* B$_2$Zr (space group P6/mmm), (10$\bar{1}$0) surface, AlB2-type structure, 16.5 Å slab, relaxed in the 1×1 cell, cut between atomic planes 0.91 Å apart, with B outermost on one side and Zr on the other, on the side cut with B outermost, for the B atom 0.52 Å below the outermost atom: r²SCAN (remark: r2SCAN probably overstates the clean faces' magnetism) outward displacement from the bulk site 0.08 Å, lateral displacement from the bulk site 0.00 Å, Bader charge -0.06 e, shortest B-B distance 1.668 Å
* orthorhombic (Pca2_1) ZrO$_2$(001) ferroelectric capacitor with Ti-terminated TiN(111) electrodes at zero bias, 8 cation planes thick, rock-salt TiN strained to fit the film, abrupt single-domain model, polarization counted from cubic fluorite, with 1/2 O removed and 1/2 N added for each outermost cation at its top interface, polarized toward the top interface, at the interface that the polarization points away from: r2SCAN+rVV10 (remark: not checked against measurements) areal density of contacts from the film's O to the electrode's Ti 22.5 per nm², shortest length of contacts from the film's O to the electrode's Ti 2.08 Å, mean length of contacts from the film's O to the electrode's Ti 2.15 Å, areal density of contacts from the film's Zr to the electrode's Ti 26.3 per nm², shortest length of contacts from the film's Zr to the electrode's Ti 2.89 Å, mean length of contacts from the film's Zr to the electrode's Ti 3.45 Å
* amorphous In-Zn-O with In:Zn = 1:5, Zn atom (bonded to 5 O; 3.86 Å from the defect) at an O vacancy holding one H (charge +1; as H on metal; the missing O was bonded to 4 Zn; nearest metals Zn at 1.9 Å, Zn at 2.0 Å, Zn at 2.1 Å, Zn at 2.1 Å and Zn at 3.5 Å): r²SCAN (remark: not checked against measurements; a learned potential made the glass; without the cell's charged background, about 0.2 eV higher per unit of positive charge; with the core hole its sign may differ) initial-state Zn 1s binding-energy shift (relative to its element's mean in the defect-free film) -0.65 eV, initial-state Zn 1s binding-energy shift (relative to the same atom without the defect) -0.14 eV
* hexagonal GeO$_2$, N–Y complex ($\mathrm{N_{O}}$–$\mathrm{Y_{Ge}}$), in its lowest form at each charge: r²SCAN (remark: the supercell may bias an open shell's anisotropy; not checked against measurements) slope of the formation energy with tensile biaxial strain in the (001) plane (charge 0) -91 meV/%, slope of the formation energy with tensile strain under uniaxial stress along [100] (charge 0, minimum over orientations) -67 meV/%, slope of the formation energy with tensile strain under uniaxial stress along [100] (charge 0, maximum over orientations) 33 meV/%
* amorphous In-Ga-O with In:Ga = 1:2, O atom (bonded to 2 In and 1 Ga; to 3 In and 1 Ga without the defect; 3.66 Å from the defect) at interstitial H (charge -1; as a hydroxyl; nearest metals Ga at 2.5 Å, Ga at 2.6 Å, In at 2.7 Å, In at 3.2 Å and Ga at 3.2 Å): LAK on r2SCAN geometries (remark: such values missed their lab check; a learned potential made the glass; metals trap two of the electrons, and in HSE06 such forms are almost never as stable as charge +1) quadrupole coupling C_Q of ¹⁷O 5.15 MHz
* alpha-CaF$_2$, Li–vacancy complex ($\mathrm{Li_{Ca}}$–$\mathrm{V_{Ca}}$), in the lowest form on its migration path: GGA-PBEsol (remark: the pair may not be bound; not checked against measurements) relaxation volume (charge -3, Fermi level at the valence band top) 23.0 Å³, relaxation volume (charge -3, Fermi level at the conduction band bottom) -9.4 Å³
* bimolecular oxidative-addition reaction between Pt(CH$_3$)$_2$(CO)$_2$(g) and HI(g) producing PtH(CH$_3$)$_2$I(CO)$_2$(g): ωB97M-V//ωB97X-D3(BJ) (remark: this method missed its lab check on activation energies) activation enthalpy at 298 K (from separated reactants, singlet path) 79.2 kJ/mol
* bare Pt(111), ordered monolayer of the amine C18H39N (R-NH2 → RNH2*, R = octadecyl): optB88-vdW on rev-vdW-DF2 geometries (remark: this kind of calculation missed its lab check) packing density with the lowest energy per molecule (out of 3.75, 4.28 and 5) 3.75 molecules/nm²
* H-saturated Si(100)-2×1 (two H per dimer, one on each Si), band of the rock of CH3 bonded to C (mixed with the Hf-N stretch of N bonded to two C and Hf; rock of CH2 bonded to C and N; the lower in wavenumber of 2 such; one mode per cell) at the reacting site after the step Si-H* + Hf(NEt2)4 → Si-Hf(NEt2)3* + HNEt2, 1.2 nm² cell: rev-vdW-DF2 (remark: not checked against measurements; the product may have lower forms) infrared intensity (per cell, field normal to the surface) 0.0 km/mol
* hydroxylated α-Al$_2$O$_3$(0001) (15.3 bridging OH/nm²), band of the Al-O stretch of OH bonded to two Al and Mo (mixed with the Al-O stretch of O bonded to two Al and Mo; one mode per cell) at the reacting site after the step O-H* + O-MoF5* → (O)2MoF4* + HF (earlier: MoF6 binds at O-H and loses F as HF), 1.4 nm² cell: rev-vdW-DF2 (remark: not checked against measurements; the product may have lower forms; less sure, as it couples to atoms that were held) infrared intensity (per cell, field normal to the surface) 14 km/mol
* elementary reaction in which adsorbed [CH$_3$][N]1[Si]2[N]([CH$_3$])[C]12[CH$_3$] forms adsorbed cyclo[C(CH$_3$)(NCH$_3$)N(CH$_3$)Si] on Co(0001): harmonic transition-state theory on optB88-vdW//rev-vdW-DF2 (remark: the same calculation in rev-vdW-DF2 missed its lab check on barriers; further bonds break past the saddle) log10 of the forward rate constant in s⁻¹ (200 °C) 1.9, log10 of the forward rate constant in s⁻¹ (300 °C) 3.4, log10 of the forward rate constant in s⁻¹ (400 °C) 4.4
* non-crystalline In–Ga–Zn oxide with [In]:[Ga]:[Zn] = 4:2:3, Zn atom (bonded to 4 O; 3.77 Å from the defect) at an O vacancy holding one H (charge -1; as H on metal; the missing O was bonded to 1 In, 1 Ga and 2 Zn; nearest metals Ga at 1.7 Å, Zn at 1.9 Å, Zn at 1.9 Å, In at 2.6 Å and Ga at 3.2 Å): r²SCAN (remark: not checked against measurements; a learned potential made the glass; metals trap two of the electrons, and in HSE06 such forms are almost never as stable as charge +1; without the cell's charged background, about 0.2 eV higher per unit of positive charge; with the core hole its sign may differ) initial-state Zn 1s binding-energy shift (relative to its element's mean in the defect-free film) -0.07 eV, initial-state Zn 1s binding-energy shift (relative to the same atom without the defect) -0.01 eV
* 4H-SiC(000-1), with one H on each top C atom, after adsorbing 6.1 H per nm², removal of one surface atom as SiH3(g), 0.98 nm² cell: RPBE//r2SCAN+rVV10 (remark: not checked against measurements; a rebuilt layer, which a real surface needn't reach; an upper bound; on the hexagonally stacked one of this polytype's two terraces) removal energy (at the easiest site found, with any ligands taken from the surface) 2.83 eV
* a Si dangling bond (backed by three O) with added H near the interface of SiO2 on Si0.5Ge0.5(001) strained to Si, 3.2 Å into the amorphous SiO2 from interface 2: HISS (remark: one site in one model; a lower structure may be missing; the same calculation in HSE06 missed its lab check) passivation reaction energy (negative if exothermic) exchanging atoms with H2 molecules (Fermi level at mid-gap of Si0.5Ge0.5) -2.05 eV
* ordered Hf$_{0.5}$Zr$_{0.5}$O$_2$ (space group Pc), Al dopant on a Zr site ($\mathrm{Al_{Zr}}$), net spin 1 μB at charge 0 and 0 μB at charge -1: HISS (remark: the same atoms are lower as another defect; such barriers missed their lab check, and real ones can be far lower) classical capture barrier from the configuration-coordinate curves (electron capture at charge 0) 2.01 eV, Marcus capture barrier (electron capture at charge 0) 1.70 eV
* short-circuited asymmetric capacitor of tetragonal PbTiO$_3$ (001) (P4mm) on SrRuO$_3$(001) with SrO termination, topped by Ir(001), 17 cation planes thick, ending in TiO2, cubic perovskite SrRuO3 and fcc Ir strained to fit the film, abrupt single-domain model, polarized away from the top interface, reached by spontaneous reversal from the opposite polarity, planes counted from the interface that the polarization points away from: r2SCAN+rVV10 (remark: not checked against measurements) density of states at the Fermi level in cation plane 7 0.00012 per eV per cation, density of states at the Fermi level in cation plane 8 6e-05 per eV per cation, density of states at the Fermi level in cation plane 9 0.0028 per eV per cation, density of states at the Fermi level in cation plane 10 0.00040 per eV per cation, density of states at the Fermi level in cation plane 11 0.036 per eV per cation, density of states at the Fermi level in cation plane 12 0.0017 per eV per cation
* transition state of the gas-phase oxidative addition Mo(EtCp)2 + H2O → MoH(EtCp)2(OH), triplet path: ωB97X-D3(BJ) magnitude of the imaginary frequency 877 cm-1, total Hirshfeld charge on the first reactant's atoms 0.35 e, net spin population on the first reactant's atoms 1.69
* the aqueous cleavage of the Si-O bond of Si(OH)2-O in the ring Si(OH)2O(SiH2O) (a cluster model of strained SiO2) by F⁻ with NH4⁺, 3 further explicit waters, etchant at 1 mol/L, its parts already together, associative path: r2SCAN-D4/SMD//B3LYP-D4 (remark: this method missed its lab check) Gibbs energy of the reactant complex relative to the separated reactants (25 °C) 0.4 kJ/mol, Gibbs energy of the first transition state relative to the separated reactants (Si-F forms, 25 °C) 13.5 kJ/mol, Gibbs energy of the intermediate relative to the separated reactants (adduct, 25 °C) -36.6 kJ/mol, Gibbs energy of the second transition state relative to the separated reactants (Si-O breaks, 25 °C) -33.1 kJ/mol, Gibbs energy of the product complex relative to the separated reactants (25 °C) -89.2 kJ/mol
* CHC/η2-CuAl(001) (Al/Cu-terminated, b < c < a setting), 1.23 nm² cell: optB88-vdW//rev-vdW-DF2 (remark: not checked against measurements) mean formation energy per adsorbate (0.8 per nm², against CH4(g) and H2(g)) 3.42 eV
* amorphous In-Ga oxide (In:Ga = 3:1), O atom (of those within 4 Å) whose 1s level changes most at an O vacancy (charge 0): LAK on r2SCAN geometries (remark: such values missed their lab check; a learned potential made the glass; some sites may ionize in a larger cell; some sites aren't minima in HSE06; some sites include a lasting rearrangement of the glass) size of the quadrupole coupling C_Q of ¹⁷O (mean over 28 sites) 3.61 MHz, size of the quadrupole coupling C_Q of ¹⁷O (lowest of 28 sites) 1.16 MHz, size of the quadrupole coupling C_Q of ¹⁷O (highest of 28 sites) 6.42 MHz, scatter (1σ) of the size of the quadrupole coupling C_Q of ¹⁷O (over 28 sites) 1.56 MHz, size of the quadrupole coupling C_Q of ¹⁷O (mean over the 10 sites where it's bonded to 2 In and 1 Ga) 4.73 MHz, size of the quadrupole coupling C_Q of ¹⁷O (mean over the 3 sites where it's bonded to 2 In and 2 Ga) 2.28 MHz
* β-Si3N4(0001) with 6.0 NH2 and 6.0 NH per nm², band of the symmetric N-H stretch of weakly hydrogen-bonded NH2 bonded to Hf and Si (2 modes per cell) at the reacting site after the step N-H* + N-HfCl3* → (N)2HfCl2* + HCl (earlier: HfCl4 binds at N-H and loses Cl as HCl), 1.5 nm² cell: r2SCAN+rVV10 (remark: such values missed their lab check in r2SCAN+rVV10; the product may have lower forms) harmonic wavenumber of the band's lowest mode 3397 cm-1, harmonic wavenumber of the band's highest mode 3415 cm-1
* HfN (space group Fm-3m), interstitial Cd: optB86b-vdW on r2SCAN geometries (remark: not checked against measurements; it pushes an atom of N off its site) solution energy (against bulk Cd) 12.14 eV
* zircon-type HfO$_4$Si, P–P complex ($\mathrm{P_{Si}}$–$\mathrm{P_{Si}}$), in its lowest form at each charge: DD-r2SCAN (remark: not checked against measurements) relaxation volume (charge 0) 2.4 Å³, slope of the formation energy with tensile biaxial strain in the (001) plane (charge 0) -13 meV/%, slope of the formation energy with tensile strain under uniaxial stress along [100] (charge 0, minimum over orientations) -9 meV/%, slope of the formation energy with tensile strain under uniaxial stress along [100] (charge 0, maximum over orientations) -2 meV/%
* CaNiIn4 (space group Cmcm): r²SCAN (remark: not checked against measurements) ballistic conductance per area (across the (111) plane) 0.520 ×10¹⁵ S/m², ballistic conductance per area (mean over all planes) 0.467 ×10¹⁵ S/m²